Computed values

- BiTaSe₂ (No. 187): r2SCAN+rVV10 formation energy -0.67 eV/atom
- TaGaAl₂(112) slab (No. 119): r²SCAN surface energy 1.64 J/m2
- Mg₁₃BeSn₁₃SiP₂₈ (No. 5): r2SCANh formation energy -0.41 eV/atom
- TmAgSe₂ (No. 113): r²SCAN shear modulus 31 GPa, Young's modulus 79 GPa
- Bi₂Hf₂₅Zr₁₃Ge₁₂O₁₀₄ (No. 82): r²SCAN formation energy -3.21 eV/atom
- Y13N15 (P4/nmm): r²SCAN calculated least direct gap 0.58 eV
- Cu4GeSe4 (R3m): r²SCAN calculated band gap 0.00 eV
- trirutile zinc tantalate: HSE06 calculated least direct gap 4.51 eV [measured: ZnTa2O6 (Pbcn): band gap = 4.36 eV]
- TlW₂O₆F(001) slab (No. 5): r2SCAN+rVV10 ionization potential 6.57 eV
- Mn₂AlB (No. 194): r²SCAN largest atomic moment 2.66 μB, magnetisation 0.00 T, size of the spin polarisation at Fermi level 0.00 %, lead of parallel spins over the best other order -7 meV per magnetic atom
- Al2CO (I-42d), (213) surface: r²SCAN (remark: may be polar) surface energy 2.36 J/m2
- Ce8BiTh3O24 (P2/m): r²SCAN magnetic moment 0.00 μB/atom
- Eu₃FeO₆ (No. 36): r2SCAN+U magnetic moment 1.30 μB/atom
- KAg₂PaTe₄ (No. 12): r²SCAN magnetic moment 0.00 μB/atom
- ordered Hf₀.₂₅Ti₀.₇₅O₂ (No. 21): r²SCAN formation energy -3.42 eV/atom
- AgCuReCl₆ (No. 4): optB86b-vdW formation energy -0.68 eV/atom
- MoGeSb (P4/nmm), (001) surface: the study of adsorption in BEEF-vdW (on RPBE's structures) spread of the adsorption energy of H over BEEF-vdW's ensemble 0.06 eV, spread of the adsorption energy of CH3 over BEEF-vdW's ensemble 0.13 eV, spread of the adsorption energy of H less that of CH3 over BEEF-vdW's ensemble 0.09 eV
- CuTcO₄(011) slab (No. 33): r2SCAN+U+rVV10 surface energy 0.28 J/m2
- Y₂CTe (No. 166): r2SCAN+rVV10 volume 22.2 Å³/atom
- CaTiV₂O₇ (No. 62), ion: Cu, by: interstitial, directions: 1: a search for hops corrected in HSE06 (with a learned potential, which alone relaxed some or all structures) (remark: here with no correction for the supercell's size) migration barrier for interstitial Cu along the easiest path, by HSE06 0.67 eV
- Zn13VO14 (P3): r²SCAN volume 12.0 Å³/atom
- MgBeSi2P4 (I-4), Al on P's site: r2SCAN, against HSE06's band edges defect's donor level, below the conduction-band bottom 1.13 eV, defect's deepest level, from the nearer band edge 0.84 eV
- AgTaS3 (Cmcm): r²SCAN magnetic moment 0.00 μB/atom
- LiZn₂Be₂AlS₆(210) slab (No. 33): r²SCAN surface energy 0.45 J/m2
- GdSc₁₅O₂₄ (No. 5): r²SCAN volume 12.1 Å³/atom
- Fe₄Pd₅B (No. 8): r²SCAN formation energy -0.04 eV/atom
- LuIr₄B₄ (No. 86): r²SCAN magnetic moment 0.00 μB/atom
- HfTaCo₃Ga (No. 36): r²SCAN root-mean-square Fermi velocity 1.15 10⁵ m/s, plasma frequency along a 1.20 eV, plasma frequency along b 1.21 eV, plasma frequency along c 1.89 eV
- Rb2C10Te3 (P2/m): r2SCAN+rVV10 magnetic moment 0.00 μB/atom
- Ni₃Ga₂Al(010) slab (No. 65), sites: 2: the study of adsorption in the RPA (on RPBE's orbitals and structures) energy of CO on one atom less that at its best other site, in the RPA -0.23 eV
- Ta₉S₅ (No. 39): r²SCAN formation energy -0.76 eV/atom
- Au₂SiO₃ (No. 15): r²SCAN magnetic moment 0.00 μB/atom